{"compound": "polar orthorhombic (Pca21) HfO2", "system": "clamped to the polar phase's (111) plane at +3% biaxial strain, in its own lowest orientation", "method": "r2SCAN+rVV10", "average volume per cation [Å³]": 34.27, "σin-plane, mean (+ tensile, − compressive) [GPa]": 9.4}
{"compound": "gas-phase dissociation PH(tBu)⁻ → PH⁻ + tBu", "method": "ωB97M-V//ωB97X-D3(BJ)", "remark": "not checked against measurements", "D(0 K) [eV]": 2.69}
{"compound": "H/Si(001)-(2×1), H-covered everywhere but the reaction site", "system": "reaction H2O(g) → OH* + H* (dissociative adsorption) at the two atoms of one dimer (bare Si and bare Si), 2.36 nm² cell", "method": "transition-state theory on HSE06-D3(BJ)//r2SCAN+rVV10 with a CCSD(T) cluster correction", "remark": "r2SCAN+rVV10 missed its lab check on barriers", "lg(r/s⁻¹) per free surface site, gas → TS, 1 Torr, 400 °C": 4.8, "lg(r/s⁻¹) per free surface site, gas → TS, 1 Torr, 600 °C": 4.2, "lg(r/s⁻¹) per free surface site, gas → TS, 1 Torr, 800 °C": 3.9, "lg(r/s⁻¹) per free surface site, gas → TS, 1 Torr, 1000 °C": 3.8, "log k (base 10, s⁻¹) referenced to the adsorbed state, T = 400 °C": 10.8, "log k (base 10, s⁻¹) referenced to the adsorbed state, T = 600 °C": 11.2}
{"compound": "reaction Ir(acac)* → Ir* + acac* on Si-terminated IrSi(011) (axes b < a < c)", "system": "acac: acetylacetonate", "method": "harmonic transition-state theory on r2SCAN+rVV10//rev-vdW-DF2", "remark": "the same calculation in rev-vdW-DF2 missed its lab check on barriers; the barrier may be too low, as DFT didn't follow the whole path", "log10 k_fwd (s⁻¹) at 200 °C": 2.3, "log10 k_fwd (s⁻¹) at 300 °C": 4.1, "log10 k_fwd (s⁻¹) at 400 °C": 5.4, "log10 kb (s⁻¹ per site, unit coverages) at 300 °C": 6.7}
{"compound": "gaseous ZnH(NEtMe)", "system": "name: (ethylmethylamido)hydridozinc", "method": "ωB97M-V//ωB97X-D3(BJ)", "positive-ion energy change on relaxing from the neutral's geometry [eV]": -0.17}
{"compound": "β-silicon nitride", "space_group": "P6_3/m", "system": "As-on-N substitution, on the N site with 3 Si neighbours at a mean 1.74 Å, net spin 1 μB at charge +1 and 0 μB at charge 0, in a metastable form at charge +1", "method": "HSE06 + one-dimensional multiphonon theory", "remark": "one charge is never the lowest (negative U); such values missed their lab check badly, and real capture can be far faster", "direct multiphonon-emission cross section for valence-band hole capture at room temperature, q = 0 [cm²]": 4.6e-16, "direct multiphonon-emission cross section for valence-band hole capture at 150 K, q = 0 [cm²]": 7e-16, "direct multiphonon-emission cross section for valence-band hole capture at 450 K, q = 0 [cm²]": 3.4e-16, "hole trapping coefficient at room temperature via direct multiphonon emission, trap charge state 0 prior to capture [cm³/s]": 5.3e-09, "local Arrhenius activation energy of the cross-section for capturing a hole at charge 0, near 300 K [eV]": -0.02}
{"compound": "non-crystalline In–Ga–Zn oxide with [In]:[Ga]:[Zn] = 3:1:2", "system": "O atom (bonded to 2 In and 2 Zn at 1.96 to 2.13 Å), defect-free, quenched sample 4", "method": "HSE06 on r2SCAN geometries", "remark": "such values missed their lab check; a learned potential made the glass", "¹⁷O quadrupolar coupling constant C_Q [MHz]": 0.99}
{"compound": "gaseous InMe(OEt)", "system": "name: ethoxo(methyl)indium", "method": "binary-encounter-Bethe (BEB) theory on Hartree-Fock orbitals with an ωB97M-V threshold", "remark": "not checked against measurements", "maximum of the total ionization cross section σ_ion(E) for electron collisions [Å²]": 14.1, "electron energy at the peak of the ionisation cross section [eV]": 78}
{"compound": "low quartz (silicon dioxide)", "system": "As–O complex (As_{Si}–O_{i}), charge -1, C1 symmetry, atom: the defect's O, with 1 Si and 1 As as neighbours", "method": "RPBE at r2SCAN's lattice", "Einstein frequency along the stiffest axis (all other atoms fixed, 72-site supercell, single k-point) [cm⁻¹]": 682}
{"compound": "BaCu2Ga", "space_group": "R-3m", "method": "RPBE + Boltzmann transport with electron-phonon scattering", "remark": "the same calculation in r2SCAN missed its lab check", "ρa(295 K), phonon-limited [μΩ·cm]": 19.5, "electron-phonon resistivity at 295 K along [001] [μΩ·cm]": 144, "phonon-limited ρ (295 K, from direction-averaged σ) [μΩ·cm]": 27.5, "electron mean free path λ at 295 K, from the ρλ product and the phonon-limited resistivity [nm]": 4.80}
{"compound": "amorphous InGaZnO4", "system": "O atom (bonded to 1 Ga and 3 Zn; 3.41 Å from the defect) at interstitial H (charge +1; as a hydroxyl; nearest metals Zn at 2.3 Å, Ga at 2.4 Å, Zn at 2.8 Å, In at 3.0 Å and Ga at 3.1 Å)", "method": "r²SCAN", "remark": "not checked against measurements; a learned potential made the glass; the structure isn't a minimum in HSE06; includes a lasting rearrangement of the glass; without the cell's charged background, about 0.2 eV higher per unit of positive charge; with the core hole its sign may differ", "initial-state O 1s core-level binding energy shift relative to the O average in the defect-free film [eV]": 0.38, "ΔEB(O 1s, initial state) with respect to the same site in the defect-free cell [eV]": 0.13}
{"compound": "diamond(111), with one H on each top C atom", "system": "band of the bend of CH bonded to three C (mixed with the umbrella of CH3 bonded to Si; 7 modes per cell) at the reacting site after the step C-H* + SiMe3(NMe2) → C-SiMe3* + HNMe2, 0.9 nm² cell", "method": "r2SCAN+rVV10", "remark": "the product may have lower forms", "lowest harmonic frequency in the band [cm⁻¹]": 1261, "max. harmonic freq. in the band [cm⁻¹]": 1280, "band position in the harmonic approximation with the electric vector perpendicular to the surface [cm⁻¹]": 1275, "harmonic wavenumber for an electric field parallel to the surface [cm⁻¹]": 1268}